With r2SCAN+rVV10, we obtain for an isolated Fe atom on pristine Pnma-NiSi(010) (b < a, c) (remark: probably depends on the cell's size; functionals disagree on its spin; the thin slab distorts; the surface is metastable, as it has a lower form) a nearest-neighbour distance to Si at the saddle point for the most facile hop of 2.26 Å, an adatom height at the transition state of the easiest hop, relative to the clean surface's outermost atom of 1.30 Å, a Bader charge at the transition state of the lowest-barrier hop of 0.26 e and an abs(m_s) of the adatom from Hirshfeld partitioning, saddle point of the lowest-barrier hop of 3.38 μ_B.